formula, symmetry, case, functional, lowest optical phonon at the zone centre (negative if imaginary) [cm⁻¹]
C₂₀H₁₄N₂O₈, P1̄, 2 GPa, rVV10, 53.31
KLaTi₂O₆, Fm3̄m, -, MACE-MPA-0 (machine-learned potential), -159.2